Calculated properties

With r2SCAN+U, we obtain for Mo14La3O30 (space group P1) a net magnetic moment of 0.0 μB per atom. With HSE06, we obtain for α-manganese(II) molybdate a net magnetic moment of 0.0 μB per atom. Calculations on K3PO4 (space group Pnma) with r2SCAN yield a net magnetic moment of 0.0 μB per atom. With r2SCAN+rVV10, we obtain for AlGa2PSe3 (space group Cm) a net magnetic moment of 0.0 μB per atom.